Calculated properties

A Be vacancy (V_{Be}) in β-beryllium oxide (in the growth regime where the defect forms most readily) was studied in r2SCAN with HSE06 band edges, where its formation energy E_f of the defect with charge +3 for a Fermi level at the top of the valence band equals 2.69 eV, its formation energy E_f of the defect with charge +2 for a Fermi level at the top of the valence band equals 2.86 eV, its formation energy E_f of the defect with charge -1 for a Fermi level at the top of the valence band equals 5.88 eV and its formation energy E_f of the defect with charge -2 for a Fermi level at the top of the valence band equals 9.30 eV.
Within r2SCAN, a (001)-oriented surface of MgSe2 (Pnnm) (terminated by half a plane of MgSe2 over MgSe2, from the bulk band edges) is found to have an IP of 5.50 eV.
Within r2SCAN+rVV10 with HSE06 band edges, the Rh self-interstitial (Rh_{i}) in RhSF (P3m1) is found to have a (0/1-) charge transition level above the VBM of 1.47 eV and a (0/1-) charge transition level below the CBM of 0.58 eV.
La on Ca's site in Ca3SiO (Pnma) (site 4c at -0.0 0.25 0.04, in the growth that favours it most) was studied in r2SCAN with HSE06 band edges (remark: further charges may be stable), where its midgap formation energy equals 0.44 eV.
An O vacancy (V_{O}) in Cu2MgO4 (I4_1/a) was studied in r2SCAN with HSE06 band edges (remark: further charges may be stable), where its luminescence band width at 300 K for capture of an electron by the defect with charge +2 equals 0.26 eV.
Within r2SCAN+rVV10, a (10-11)-oriented surface of CuGaTe2 (copper gallium telluride) (R3m) (terminated by Te over Ga) is found to have a work function of 5.68 eV.
Within r2SCAN, a (010)-oriented surface of ZnAlON (Pca2_1) (terminated by ZnO over AlN, from the bulk band edges) is found to have an electron affinity of 3.16 eV.
A substitutional Zr impurity at the Er site (Zr_{Er}) in ErMoO4Cl (C2/m) (in the growth regime where the defect forms most readily) was studied in r2SCAN with HSE06 band edges (remark: further charges may be stable), where its formation energy E_f of the defect with charge +1 for a Fermi level at the top of the valence band equals -1.62 eV and its formation energy E_f of the defect with charge 0 for a Fermi level at the top of the valence band equals 0.71 eV.